Q: What does r2SCAN+rVV10 give for Sr3Cu2O4Br2 [I4/mmm]?
A: The net magnetic moment is 0.00 μB per atom.

Q: What does r2SCAN give for LaNiO3 [Pnma]?
A: The net magnetic moment is 0.20 μB per atom.

Task: estimate the r2SCAN result for barium molybdenum sulfide (BaMo₆S₈) [R3̄].
Answer: net magnetic moment 0.13 μB per atom

Q: What does r2SCAN+rVV10 give for tantalum vanadium telluride (TaVTe₄) [P2/m]?
A: The net magnetic moment is 0.00 μB per atom.

Task: estimate the r2SCAN+U result for Sr3NiRhO6 [R-3c].
Answer: net magnetic moment 0.09 μB per atom

Q: What does r2SCAN give for barium strontium ruthenium oxide (Ba₃SrRu₂O₉) [C2/c]?
A: The net magnetic moment is 0.00 μB per atom.

Q: What does r2SCAN give for calcium lanthanum titanium oxide (CaLaTi₂O₆) [Pmn2₁]?
A: The net magnetic moment is 0.09 μB per atom.

Q: What does r2SCAN+U give for sarcopside-type nickel phosphate?
A: The net magnetic moment is 0.15 μB per atom.

Task: estimate the r2SCAN result for quadruple perovskite calcium copper ruthenate.
Answer: net magnetic moment 0.25 μB per atom

Q: What does r2SCAN give for gadolinium tin oxide (GdSnO) [P4/nmm]?
A: The net magnetic moment is 0.00 μB per atom.

Task: estimate the r2SCAN result for scandium chromium carbide (Sc₂CrC₃) [Pbam].
Answer: net magnetic moment 0.18 μB per atom

Q: What does r2SCAN+rVV10 give for the Sr-Ca-Ni compound SrCaNi₃ [P3m1]?
A: The net magnetic moment is 0.12 μB per atom.